Task: estimate the DFT-r2SCAN result for a Zn atom (bonded to 5 O; 3.95 Å from the defect) at an O vacancy holding one H (charge -1; as H on metal; the missing O was bonded to 2 Ga and 1 Zn; nearest metals Ga at 1.6 Å, Zn at 2.0 Å, Ga at 2.9 Å, Zn at 3.0 Å and Zn at 3.3 Å) in amorphous oxide of Ga and Zn in the atomic ratio 1:5 (remark: not checked against measurements; a learned potential made the glass; metals trap two of the electrons, and in HSE06 such forms are almost never as stable as charge +1; without the cell's charged background, about 0.2 eV higher per unit of positive charge; with the core hole its sign may differ).
Answer: initial-state Zn 1s core-level binding energy shift relative to the Zn average in the defect-free film -0.08 eV and Zn 1s binding energy shift in the initial-state approximation, relative to the same atom without the defect 0.05 eV

Task: estimate the LC-ωPBE-D3(BJ)/SMD//B3LYP-D4 result for the Al–O scission reaction between NH3 and a water-solvated aluminum silicate cluster (Al(OH)2(H2O)-OSi(OH)3) (3 added explicit waters, c(etchant) = 1 mol/L, via initial addition of the new group to the metal) (remark: this method missed its lab check; includes the metal's uptake of water; the metal may hold too few waters; forms with a further bridge, which can be much lower, were left out).
Answer: ΔG(INT1) at 25 °C relative to separated reactants (scissile bond intact, incoming non-water ligand coordinated to the metal) -18.7 kJ mol⁻¹

Task: estimate the rev-vdW-DF2 result for the reaction Al(CH3)2Cl* → Al(CH3)Cl* + CH3* on Al-terminated RuAl(100) precovered with 2.5 acac per nm² (1.61 nm² cell, acac: acetylacetonate) (remark: the saddle has no imaginary mode on a rigid slab).
Answer: TS Al···C distance (bond cleavage) 2.59 angstrom, Q_ads^TS (Bader, net) -0.47 e and zero-point energy correction to the forward activation energy 0.01 eV

Q: What does r2SCAN+rVV10 on rev-vdW-DF2 geometries give for an ordered monolayer of the phosphonic acid C8H19O3P (R-PO(OH)2 → RPO3* + H2, R = octyl) on (110) face of bare tantalum (3.72 molecules per square nanometre, with 2 in the computational cell) (remark: this kind of calculation missed its lab check; such changes were mostly too negative)?
A: The ΔΦ is -2.56 eV.

Task: estimate the HSE06-D3//r2SCAN+rVV10 result for C2H2 adsorbed on bare monoclinic ZrO2(-111) (coverage 0.75 per nm², intact).
Answer: Ead (negative values indicate attraction to the surface) -1.26 eV

Q: What does PBEsol ΔSCF on r2SCAN+rVV10 geometries give for a C atom (bonded to O and 2 C, and to O of the surface) of intact adsorbed hexafluoroacetylacetone (enol) on bare Cu2O(111) (coverage 0.81 per nm²) (remark: not checked against measurements; another termination may be more stable; the surface is metastable, as it has a lower form; includes a rearrangement of the slab; at best metastable, as a reacted form is lower; less sure, as electrons probably drifted into a level that the hole pulls down)?
A: The C 1s ΔBE (ref. C in gas-phase hfacH, bonded to O and 2 C, bonds to non-H atoms 1.23, 1.43 and 1.54 Å) is -1.05 eV.

Q: What does RPBE//rev-vdW-DF2 give for the reaction Ru(EtCp)(dmpd)* → Ru(CH3C(CH)CHC(CH2)CH3)(EtCp)* + H* on Ru(10-15) precovered with 5.9 CO per nm² (1.69 nm² cell, dmpd: 2,4-dimethylpentadienyl) (remark: the barrier may be too high, as the path starts above the reactants' lowest state; the top lies below the separated reactants or products)?
A: The ΔΔE_TS (covered − clean, each vs. gas phase) is 1.42 eV.

Task: estimate the rev-vdW-DF2 result for H/NiSi2(111) (adatom, Si-terminated surface, preadsorbed I at 6.1 nm⁻²) (1.15 nm² surface supercell) (remark: this method missed its lab check on clean surfaces).
Answer: ΔEf (vs. H2(g)) -0.23 eV and weakening of adsorption relative to the clean surface (positive if weaker) 0.05 eV

Task: estimate the optB88-vdW//rev-vdW-DF2 result for the reaction ZrCp2Cl* → ZrCp2* + Cl* on Si-terminated ZrSi2(021) (axes c < a < b) (remark: this method puts whole depositions too far uphill).
Answer: reaction energy with each species adsorbed separately -0.32 eV

Task: estimate the rev-vdW-DF2 result for the reaction Al(CH3)2Cl* → Al(CH3)2* + Cl* on Al/Ir-terminated IrAl(110) precovered with 15.6 Ir per nm² (1.02 nm² cell) (remark: this method missed its lab check on clean surfaces' barriers; the barrier may be far too high, as the path may not begin at the reactant's lowest pose; the clean surface's value is doubtful).
Answer: ΔΔE_TS (covered − clean, each vs. gas phase) -0.64 eV

Task: estimate the DFT-r2SCAN result for substitutional Pt on the Ge site (PtGe) in rutile GeO2.
Answer: QTAIM charge of the Pt atom with the defect in the +2 charge state 1.93 e, QTAIM charge of the Pt atom with the defect in the +1 charge state 1.93 e and QTAIM charge of the Pt atom with the defect in the 0 charge state 1.76 e

Task: estimate the DFT-HSE06 result for In on Al's site near the interface of amorphous Al2O3 on amorphous InGaZnO4 (0.4 Å into the amorphous Al2O3 from interface 2, at a site bonded to 4 O) (remark: one site in one model).
Answer: integrated spin density in charge state 0 0.00 Bohr magnetons, shortest bond length of the In atom, to O, charge state 0 1.975 angstrom and intrinsic atomic orbital (IAO) partial charge of In in charge state 0 1.27 e

Q: What does G0W0@ωB97X-D3(BJ)//ωB97X-D3(BJ) give for gaseous TeH(SMe) (name: hydrido(methanethiolato)tellurium) (remark: not checked against measurements)?
A: The BE of occupied level 8 (levels counted from the highest, degeneracies grouped) is 21.4 eV and the BE of occupied level 9 (levels counted from the highest, degeneracies grouped) is 24.4 eV.

Q: What does RPBE on rescaled r2SCAN geometries give for a S interstitial (S(i)) in intermetallic TiAl3 [I4/mmm, no. 139] (H2S and H2 partial pressures of 1 bar each, compound formation neglected) (remark: not checked against measurements)?
A: The base-10 logarithm of the solid solubility of sulfur at 100 °C in atoms per matrix atom is -33.8, the base-10 logarithm of the solid solubility of sulfur at 400 °C in atoms per matrix atom is -20.1 and the base-10 logarithm of the solid solubility of sulfur at 800 °C in atoms per matrix atom is -13.6.

Q: What does r2SCAN+rVV10//rev-vdW-DF2 give for Hf(CpH)(NH2)Cl adsorbed on Hf/N-terminated HfN(100) (remark: the same calculation in rev-vdW-DF2 missed its lab check)?
A: The E_form (ref. Hf(s), CH4(g), HCl(g), NH3(g), H2(g)) is 0.42 eV.

Q: What does DFT-r2SCAN give for the Sb–O complex (Sb(Ge)–O(i)) in Ge (at the measured lattice, charge +1, C1 symmetry, atom: the defect's O, with 2 Ge as neighbours)?
A: The on-site force constant along the stiffest axis (all other atoms fixed) is 37.5 eV/Å², the second-largest eigenvalue of the single-atom Hessian (all other atoms frozen) is 7.41 eV/Å² and the self-force constant along the softest principal axis with the rest of the lattice frozen is 0.66 eV/Å².

Q: What does harmonic transition-state theory on r2SCAN+rVV10//rev-vdW-DF2 give for the reaction Ti(CH3)2Cp2* → Ti(CH3)Cp2* + CH3* on Si-terminated C54-TiSi2(111) precovered with 17.6 Ti per nm² (1.82 nm² surface supercell) (remark: the same calculation in rev-vdW-DF2 missed its lab check on clean surfaces' barriers; the program warned about an electronic state; it may split as it lands; a lower path, on which other bonds change too, may exist; only an estimate, as no saddle converged; may be too fast, as any rise to the separated fragments isn't counted)?
A: The lg(k_fwd/s⁻¹) at 200 °C is 9.8, the lg(k_fwd/s⁻¹) at 300 °C is 10.6 and the lg(k_fwd/s⁻¹) at 400 °C is 11.2.

Task: estimate the DFT-HSE06 result for substitutional Cl on the C site next to substitutional vanadium on the Si site in 4H-SiC (on the quasi-cubic site of C and the quasi-cubic site of Si, net spin 3 μB at charge +1 and 2 μB at charge 0) (remark: the spin is unsure; depends on the cell's size; such values missed their lab check).
Answer: relaxation energy in charge state +1, from the equilibrium geometry of charge state 0 0.46 eV, Huang-Rhys parameter for charge state +1, from the relaxed geometry of charge state 0 8.3, effective phonon frequency ħΩ for charge state +1 in the +1/0 configuration coordinate diagram 49 meV, relaxation energy in charge state 0, from the equilibrium geometry of charge state +1 0.28 eV, Huang-Rhys parameter for charge state 0, from the relaxed geometry of charge state +1 4.7 and effective phonon frequency ħΩ for charge state 0 in the +1/0 configuration coordinate diagram 47 meV

Task: estimate the ωB97M-V/SMD//B3LYP-D4 result for the aqueous cleavage of the Si-O bond of SiF3-OSi(OH)3 (a cluster model of SiO2) by H3PO4 with H3O⁺ (3 further explicit waters, etchant at 1 mol/L, its parts already together, associative path) (remark: this method missed its lab check; in ωB97M-V/SMD it lies below a neighboring minimum, so is no barrier from that side; a structure keeps a stray imaginary mode; the vibrations don't confirm a saddle).
Answer: TS3 free energy referenced to the free reactants (H transfer, 25 °C) 41.6 kJ mol⁻¹

Q: What does PBEsol ΔSCF on r2SCAN+rVV10 geometries give for a C atom (in CH3; bonded to 3 H, and to 3 W of the surface) of reacted SiMe3(NHSiMe3) (split into C5H16NSi2 (on W) and CH3 (on W)) on clean (110) surface of tungsten (adsorbed at a surface density of 0.88 × 10¹⁴ per cm²) (remark: not checked against measurements; other products may be lower)?
A: The core-level C 1s binding-energy shift (relative to C bonded to 3 H and Si in gaseous SiMe3(NHSiMe3), after adding the adsorbate-free surface's work function) is -0.19 eV.

Task: estimate the LAK on r2SCAN geometries result for an O atom (bonded to 3 In and 1 Zn; 2.70 Å from the defect) at an O vacancy with one H 2.7 Å away (charge -1; as H on metal; the missing O was bonded to 1 In and 3 Zn; the metals nearest to the vacant site are In at 1.4 Å, Zn at 2.2 Å, Zn at 2.4 Å, Zn at 3.0 Å and In at 3.2 Å) in amorphous InGaZnO4 (remark: such values missed their lab check; a learned potential made the glass; metals trap two of the electrons, and in HSE06 such forms are almost never as stable as charge +1; includes a lasting rearrangement of the glass).
Answer: ¹⁷O C_Q 2.48 MHz

Task: estimate the r2SCAN+rVV10 on rev-vdW-DF2 geometries result for an ordered monolayer of the alkyne C14H26 (C-H* + R-C≡CH → C-CH=CHR*, R = dodecyl) on diamond(111) surface whose top C atoms each carry one H (remark: not checked against measurements; a small difference, which magnifies errors).
Answer: differential reaction energy per molecule from 3.65 to 4.56 molecules/nm² (negative = favorable) -2.6 eV and differential reaction energy per molecule from 4.56 to 5.21 molecules/nm² (negative = favorable) -2.0 eV

Q: What does optB88-vdW//rev-vdW-DF2 give for the reaction Ir(EtCp)(cod)* → Ir(cyclo[CCH2CH2CHCHCH2CH2CH])(EtCp)* + H* on Ir(211) precovered with 7.7 NH per nm² (1.82 nm² cell, cod: 1,5-cyclooctadiene) (remark: the same calculation in rev-vdW-DF2 missed its lab check on clean surfaces' barriers; any barrier to entering the layer is left out)?
A: The ETS relative to the gas-phase reactant is -0.30 eV.

Q: What does LAK on r2SCAN geometries give for Si3Ge (space group P-4m2) in which Se replaces 6.25% of the Ge atoms (7.5×10²⁰ cm⁻³) (ordered-alloy model without spin-orbit coupling, periodic arrangement of neutral dopant atoms, undoped bulk r2SCAN cell dimensions) (remark: not checked against measurements; its carriers are neither clearly free nor bound; the conduction band edge is ill-defined)?
A: The ΔE of the lowest split CBM level (doped minus undoped) is -0.387 eV, the spectral weight of the lowest CBM-derived level is 67 %, the change in energy on doping of the second-lowest level arising from the conduction band edge splitting is 0.218 eV and the unfolding weight of the second CBM sublevel in order of increasing energy is 23 %.